Computed values

Compound & Space group & Functional & B_0 [GPa] \\
\hline
MgSc₄Ir₂ & R3̄m & DFT-r2SCAN & 107 \\